{"formula": "bond scission of adsorbed CHNH that gives CH* and NH* on Si-terminated WSi2(112) with the tetragonal crystal structure", "xc": "rev-vdW-DF2", "remark": "the surface itself rearranges", "C-N bond length in the transition state (breaking bond) [Å]": 1.82, "imaginary frequency of the transition state (magnitude, rigid slab) [cm^-1]": 524, "net QTAIM charge on the adsorbate in the transition state [e]": -2.10, "ΔE_ZPE‡ for the forward reaction [eV]": -0.09}
{"formula": "a-InGaZnO (In:Ga:Zn = 1:2:1)", "case": "O atom (bonded to 2 Ga and 1 Zn; 2.71 Å from the defect) at an O vacancy (charge 0; the missing O was bonded to 3 Ga; nearest metals Ga at 1.6 Å, Ga at 1.6 Å, Ga at 2.4 Å, Ga at 3.2 Å and Zn at 3.4 Å)", "xc": "LAK on r2SCAN geometries", "remark": "such values missed their lab check; a learned potential made the glass", "¹⁷O quadrupolar coupling constant C_Q [MHz]": 5.12}
{"formula": "O2 adsorbed on GaN(0001), with NH2 on three in four of the top Ga atoms and NH3 on the rest", "case": "coverage 0.95 per nm², intact", "xc": "RPBE-D3//r2SCAN+rVV10", "remark": "not checked against measurements; the slab has an unscreened polarization field", "ΔE_ads (negative means binding) [eV]": -0.09}
{"formula": "amorphous SiO2 with a surface OH density of 4.1 nm⁻²", "case": "C atom (in C5H13O2Si; bonded to 2 H, C and Si) of the adsorbed product of the step O-H* + Si(nPr)(OMe)3 → O-Si(nPr)(OMe)2* + MeOH, coverage 0.69 per nm²", "xc": "HSE06 ΔSCF on r2SCAN+rVV10 geometries", "remark": "not checked against measurements; one small patch, and a learned potential made the glass; the surface is metastable, as it has a lower form; the product may have lower forms", "core-level C 1s binding-energy shift (relative to C bonded to 2 H, C and Si in gaseous Si(nPr)(OMe)3) [eV]": 0.61}
{"formula": "ZrN", "sg": "Fm-3m", "case": "bound H–vacancy pair, with the vacancy on the Zr site,, H next to 1 N, including the vacancy's formation, H taken from H2 gas, removed Zr referred to the pure element", "xc": "PBEsol on rescaled r2SCAN geometries", "remark": "not checked against measurements", "dissolution energy neglecting zero-point vibrations [eV]": 3.76, "ZPE-corrected solution energy (ZPE from r2SCAN) [eV]": 3.91}
{"formula": "InTe", "sg": "Fm-3m", "case": "r2SCAN structure", "xc": "LAK + Boltzmann transport with a constant relaxation time", "remark": "the same calculation in r2SCAN missed its lab check on Hall coefficients for a constant mean free path; without dispersion, so weakly bound layers or chains may lie too far apart", "weak-field ordinary Hall coefficient at 295 K [×10⁻¹⁰ m³/C]": -3.89}
{"formula": "Sn-substituted rutile TiO2 (6 Sn_Ti per 8-f.u. cell)", "case": "one quasi-random cell, stress-free, space group Imm2, the ideal rutile cell's axes a ≤ b", "xc": "LDA", "remark": "the same calculation in PBEsol on the r2SCAN+rVV10 structure missed its lab check", "ε∞ along a": 4.94, "ε∞ along b": 4.94, "optical permittivity ε∞ along c": 5.53}
{"formula": "amorphous Ga-Zn oxide (Ga:Zn = 1:5)", "case": "O atom (bonded to 1 Ga and 2 Zn; 3.81 Å from the defect) at interstitial H (charge +1; as a hydroxyl; nearest metals Zn at 2.4 Å, Zn at 2.4 Å, Zn at 2.6 Å, Zn at 2.8 Å and Zn at 2.8 Å)", "xc": "LAK on r2SCAN geometries", "remark": "such values missed their lab check; a learned potential made the glass; includes a lasting rearrangement of the glass", "¹⁷O quadrupolar coupling constant C_Q [MHz]": 4.10}
{"formula": "one potassium atom on free-standing monolayer 1H-WSe2 with one tungsten vacancy", "xc": "HSE06+rVV10 on r2SCAN+rVV10 geometries", "remark": "not checked against measurements", "through-layer migration barrier for an atom landing on the upper face, relative to its landing site [eV]": 2.49, "out-of-plane diffusion barrier across the sheet from the bottom side, from the landing site [eV]": 2.49}
{"formula": "clean α-Al2O3(0001)", "case": "C atom (in CH3Cl2Si; bonded to 3 H and Si) of reacted SiMeCl3 (split into CH3Cl2Si (on Al and O) and Cl (on Al)), coverage 0.73 per nm²", "xc": "HSE06 ΔSCF on r2SCAN+rVV10 geometries", "remark": "not checked against measurements; other products may be lower", "core-level C 1s binding-energy shift (relative to C bonded to 3 H and Si in gaseous SiMeCl3) [eV]": -1.90}
{"formula": "oxygen atom replacing selenium in a free-standing 1T-ZrSe2 monolayer", "xc": "r2SCAN+rVV10", "remark": "a lower bound, as the guest's own compounds aren't counted; not checked against measurements", "ΔEf, neutral charge state, Zr-rich, O supplied by O2 gas [eV]": -5.00, "ΔEf, neutral charge state, Se-rich, O supplied by O2 gas [eV]": -2.76}
{"formula": "amorphous InGaZnO4", "case": "In atom (bonded to 4 O; to 5 O without the defect; 2.52 Å from the defect) at an O vacancy (charge +2; the missing O was bonded to 3 In and 1 Ga; nearest metals Ga at 2.1 Å, In at 2.3 Å, In at 2.4 Å, In at 2.5 Å and Zn at 3.1 Å)", "xc": "HSE06 on r2SCAN geometries", "remark": "such values missed their lab check, which had only other elements; a learned potential made the glass; includes a lasting rearrangement of the glass", "¹¹⁵In NQCC (C_Q) [MHz]": 320}
{"formula": "zircon (ZrSiO4)", "case": "vacant Si site, charge -3, spin 1/2, about Cs symmetry, nucleus: Zr with 8 O at 2.06 to 2.27 Å, 2.06 Å from the atom with the most spin", "xc": "DD-PBE0 on HSE06 geometries", "remark": "this charge is never the stable one; the isotropic part lacks core polarization", "anisotropic component (A∥ − A_iso)/2 of the ⁹¹Zr hyperfine tensor [MHz]": -2.88}
{"formula": "amorphous WO3 slab with a surface OH density of 4.1 per nm², modeling the native oxide on tungsten", "case": "reaction OH* + BuSH → SBu* + H2O (BuSH = butanethiol), 1.46 nm² cell", "xc": "r2SCAN+rVV10", "remark": "not checked against measurements; one patch of a glass that a learned potential made", "overall reaction energy, separated reactants to separated products [eV]": -0.11}
{"formula": "SiH3N(CH3)2(ads) on Mo3Si(110) with Si termination", "xc": "RPBE//rev-vdW-DF2", "remark": "the same calculation in rev-vdW-DF2 missed its lab check on binding energies", "harmonic-oscillator adsorption free energy at 10 Pa, 200 °C [eV]": 0.37, "harmonic-oscillator adsorption free energy at 10 Pa, 300 °C [eV]": 0.68, "harmonic-oscillator adsorption free energy at 10 Pa, 400 °C [eV]": 0.98}
{"formula": "an extra Ta atom in amorphous TaN", "case": "relaxed from the largest voids, mean over sites", "xc": "RPBE on r2SCAN geometries", "remark": "the same calculation in r2SCAN missed its lab check; a learned potential made the glass; other atoms move most in some hops; single hops understate the barrier to diffusion", "Em of the easiest single hop [eV]": 1.71, "E_sol at the saddle point of the easiest hop, referenced to bulk Ta [eV]": 2.27}
{"formula": "gas-phase ion-pair formation e⁻ + MeCpH → C6H7⁺ (SMILES [CH2]C1=CC=CC1) + H⁻ + e⁻", "case": "parent molecule: 1-methylcyclopentadiene", "xc": "r2SCAN-D4//ωB97X-D3(BJ)", "remark": "not checked against measurements", "thermochemical onset at 0 K [eV]": 9.54}
{"formula": "bare, unpassivated (-111) surface of the monoclinic polymorph of HfO2", "case": "Cl atom (bonded to Zr, and to Hf of the surface; one of 2 alike) of intact adsorbed ZrCl4, coverage 0.76 per nm²", "xc": "r2SCAN on r2SCAN+rVV10 geometries", "remark": "partly dissociated, with a bond stretched by over 18%", "Bader charge on Cl in the ground state [e]": -0.68, "Cl Bader charge (core-hole state, incl. hole charge) [e]": 0.04, "increase in the adsorbate's Bader electron population with the core hole (an overestimate of the charge transfer)": 0.22, "initial-state ΔBE(Cl 2p3/2) range across like atoms (max − min) [eV]": 0.31}
{"formula": "polar orthorhombic ZrO2 (space group Pca2_1) with 12.5% of the cations replaced by Gd and 12.5% by Ta", "case": "stress-free, one quasi-random Zr24Gd4Ta4O64 cell", "xc": "r²SCAN", "remark": "not checked against measurements", "unit-cell parameter a [Å]": 5.309, "lattice parameter b [Å]": 5.099, "lattice parameter c [Å]": 5.127}
{"formula": "a-InGaZnO (In:Ga:Zn = 1:4:1)", "case": "O atom (bonded to 2 In and 2 Ga; 2.35 Å from the defect) at interstitial H (charge -1; as a hydroxyl; nearest metals Ga at 2.4 Å, Ga at 2.4 Å, Ga at 2.5 Å, In at 2.7 Å and In at 2.9 Å)", "xc": "HSE06 on r2SCAN geometries", "remark": "such values missed their lab check; a learned potential made the glass; metals trap two of the electrons, and in HSE06 such forms are almost never as stable as charge +1; includes a lasting rearrangement of the glass", "¹⁷O quadrupolar coupling constant C_Q [MHz]": 1.91}
{"formula": "fcc Rh", "case": "Zn on a lattice site", "xc": "GGA-PBEsol", "remark": "this method missed its lab check", "Ω_rel [Å^3]": -0.2, "formation energy sensitivity to equibiaxial tensile strain in the (111) plane, ∂E_form/∂ε [meV/%]": 4, "slope of defect formation energy vs. axial tensile strain, uniaxial stress in the [100] direction [meV/%]": 1}
{"formula": "HfZrO4", "sg": "Pc", "case": "vacancy of O next to a vacancy of O, polar orthorhombic phase, Hf and Zr in alternate (001) planes, charge -1, spin 1/2, on the O site with 2 Hf and 2 Zr at a mean 2.19 Å and the O site with 2 Hf and 2 Zr at a mean 2.19 Å, about C1 symmetry, nucleus: Zr with 6 O at 2.07 to 2.24 Å, 3.4 Å from the atom with the most spin", "xc": "HSE", "remark": "this charge is never the stable one", "integrated spin magnetization in the atom's Voronoi volume [electrons]": 0.059, "atomic s spin population ρs (PAW sphere) [electrons]": 0.001, "d contribution to the site's PAW-sphere spin magnetisation [electrons]": 0.034}
{"formula": "reaction AlCpI2* → AlI2* + (Cp)* on Al-terminated Al3Ti(110)", "xc": "r2SCAN+rVV10//rev-vdW-DF2", "remark": "the same calculation in rev-vdW-DF2 missed its lab check", "ETS − EIS, with the adsorbed reactant as initial state [eV]": 0.50, "transition-state energy referenced to the vapour-phase reactant [eV]": -1.86}
{"formula": "the reaction Al(CH3)2* + RhCl(CO)2* → Al(CH3)2Cl* + Rh(CO)2* on Al/Rh-terminated RhAl(110)", "xc": "RPBE//rev-vdW-DF2", "remark": "this method puts whole depositions too far uphill", "surface reaction energy ΔE, each adsorbate in its own cell [eV]": -0.87}
{"formula": "the gas-phase ion-pair formation e⁻ + C2F5COF → CF3CFCFO⁺ + F⁻ + e⁻", "case": "parent molecule: pentafluoropropionyl fluoride", "xc": "B2GP-PLYP-D3(BJ)//ωB97X-D3(BJ)", "remark": "not checked against measurements", "thermochemical onset at 0 K [eV]": 11.41}
{"formula": "a (111) superlattice of perovskite SrTiO3 and SrZrO3", "case": "2 and 2 cation planes in turn, stress-free, space group Pc, pseudocubic axes a ≤ b ≤ c", "xc": "PBEsol on r2SCAN+rVV10 geometries", "remark": "this method missed its lab check", "ε∞ along a": 5.38, "ε∞ along b": 5.40, "optical permittivity ε∞ along c": 5.40}
{"formula": "Ru9Zn7Sb8", "sg": "Fm-3m", "case": "r2SCAN structure", "xc": "r2SCAN with spin–orbit coupling + Boltzmann transport with a constant mean free path", "remark": "not checked against measurements", "orbital magnetoresistance with the field perpendicular to the current (three-axis average, field × mean free path = 100 T nm) [%]": 1.8, "orbital magnetoresistance with the field perpendicular to the current (three-axis average, field × mean free path = 1000 T nm) [%]": 69, "longitudinal orbital MR ratio [ρ(B) − ρ(0)]/ρ(0) at Bℓ = 100 T nm, three-axis mean [%]": 1.3, "longitudinal orbital MR ratio [ρ(B) − ρ(0)]/ρ(0) at Bℓ = 1000 T nm, three-axis mean [%]": 33}
{"formula": "amorphous oxide of In and Zn in the atomic ratio 1:3", "case": "O atom (bonded to 1 In and 2 Zn; 3.64 Å from the defect) at an O vacancy (charge +2; the missing O was bonded to 2 In and 2 Zn; nearest metals In at 2.2 Å, Zn at 2.5 Å, Zn at 2.5 Å, In at 2.7 Å and In at 3.2 Å)", "xc": "HSE06 on r2SCAN geometries", "remark": "such values missed their lab check; a learned potential made the glass", "¹⁷O quadrupolar coupling constant C_Q [MHz]": 3.92}
{"formula": "BN", "sg": "F-43m", "case": "La on B's site, neutral", "xc": "GGA-PBEsol", "remark": "from a small supercell, whose images affect the defect strongly", "lanthanum–nitrogen distance for the 4 closest nitrogen neighbors [Å]": 2.03, "La–N bond-stretching force constant (4 nearest N neighbours) [eV/Å²]": 23.0}
{"formula": "wurtzite AlN with Zn on 8.33% of the cation sites and Zr on 8.33% of the cation sites", "case": "(0001) film at +3% biaxial strain, one quasi-random Al40Zn4Zr4N48 cell", "xc": "GGA-PBEsol", "remark": "not checked against measurements", "basal-plane static dielectric constant at fixed strain": 9.99, "clamped static relative permittivity along the c axis": 13.92}
{"formula": "clean AlN(10-10) surface with an adsorbed Pt_4 cluster", "case": "lowest form found, unreacted with the surface", "xc": "rev-vdW-DF2", "remark": "the same calculation in r2SCAN+rVV10 missed its lab check; a larger cell may hold a lower, longer shape; the program warned about an electronic state", "Eb = (E_slab + n E_atom − E_cluster/slab)/n [eV]": 4.86}
{"formula": "gas-phase reaction Co(EtCp)2 → Co(EtCp)(CH3) + cyclo[C(CH2)CHCHCHCH]", "xc": "rev-vdW-DF2//PBE0-D3(BJ)", "remark": "not checked against measurements; a ground state's spin is unsure", "ΔrH(298 K) [kJ/mol]": 339.9}